When antipolar orthorhombic (Pbca) Hf$_{0.5}$Zr$_{0.5}$O$_{2}$ co-doped with 6.25 cat.% Mg and 6.25 cat.% W (stress-free, Hf$_{14}$Zr$_{14}$Mg$_{2}$W$_{2}$O$_{64}$ SQS supercell, one configuration) is calculated with r2SCAN+rVV10, the mean Bader charge on Mg atoms is 1.78 e, the mean Bader charge on Hf atoms is 2.73 e, the mean Bader charge on Zr atoms is 2.69 e, the mean Bader charge on W atoms is 3.15 e and the mean Bader charge on O atoms is -1.34 e.